compound & space group & system & method & result \\
\hline
Ra2SrCaBr8 & C2/m & - & r2SCAN+D4 & highest Γ-point phonon frequency of the simulation cell 158.6 cm⁻¹; mixing enthalpy with respect to R$\bar{3}$m RaSrBr$_4$ and R$\bar{3}$m RaCaBr$_4$ 1.483 meV atom⁻¹ \\
Br$_4$MoO & P1 & - & rVV10 & highest Γ-point phonon frequency of the simulation cell 893.7 cm⁻¹ \\
ordered Si$_{0.75}$Ge$_{0.25}$SSe & P1 & - & r²SCAN & highest Γ-point phonon frequency of the simulation cell 524.9 cm⁻¹; mixing enthalpy with respect to Cc GeSSe and Cc SiSSe -1.738 meV atom⁻¹ \\
Au$_2$GeMnS$_4$ & I$\bar{4}$ & with the lattice vectors of Ag$_2$MnGeS$_4$ & GGA-PBEsol & highest Γ-point phonon frequency of the simulation cell 354.0 cm⁻¹; max. atomic spin moment m$_s$ 3.958 μB \\
AlCuO$_8$W$_2$ & C2/c & - & r²SCAN & highest Γ-point phonon frequency of the simulation cell 897.8 cm⁻¹ \\
Ba$_2$BrPb$_2$SbSe$_2$ & I4/mmm & - & optB88-vdW & highest Γ-point phonon frequency of the simulation cell 143.1 cm⁻¹ \\
Cu$_2$LaO$_6$Y & R32 & - & r²SCAN & highest Γ-point phonon frequency of the simulation cell 602.5 cm⁻¹ \\
CsKBaMnBr6 & P3m1 & - & HSE & highest Γ-point phonon frequency of the simulation cell 180.8 cm⁻¹; max. atomic spin moment m$_s$ 4.671 μB \\
LaS2 & Pma2 & - & GGA-PBEsol & highest Γ-point phonon frequency of the simulation cell 316.7 cm⁻¹ \\
CdAt2 & P42/nmc & - & PET-MAD-S 1.6+D3(BJ) (machine-learned potential) & highest Γ-point phonon frequency of the simulation cell 154.2 cm⁻¹ \\
AsGaIn$_5$P$_3$Sb$_2$ & P1 & - & r²SCAN & highest Γ-point phonon frequency of the simulation cell 318.3 cm⁻¹; mixing enthalpy with respect to C222 In$_5$GaP$_4$Sb$_2$ and C222 In$_5$GaAs$_4$Sb$_2$ 1.234 meV atom⁻¹ \\
CsRb3Ni2O4 & Amm2 & - & HSE & highest Γ-point phonon frequency of the simulation cell 844.9 cm⁻¹; max. atomic spin moment m$_s$ 1.463 μB; mixing enthalpy with respect to I4/mmm Cs$_2$NiO$_2$ and I4/mmm Rb$_2$NiO$_2$ 6.911 meV atom⁻¹ \\
ordered In$_{0.5}$Ga$_{0.5}$SeI & P1 & - & DFT-LDA & highest Γ-point phonon frequency of the simulation cell 259.6 cm⁻¹ \\
palmierite-type strontium orthovanadate & - & - & HSE & highest Γ-point phonon frequency of the simulation cell 926.1 cm⁻¹ \\
AlInO$_6$SnSr & R3 & - & r²SCAN & highest Γ-point phonon frequency of the simulation cell 604.7 cm⁻¹; mixing enthalpy with respect to R$\bar{3}$ SrIn$_2$SnO$_6$ and R$\bar{3}$ SrAl$_2$SnO$_6$ 24.58 meV atom⁻¹ \\
H$_3$LiS$_2$ & C2/m & - & r2SCAN+D3(BJ) & highest Γ-point phonon frequency of the simulation cell 2661 cm⁻¹ \\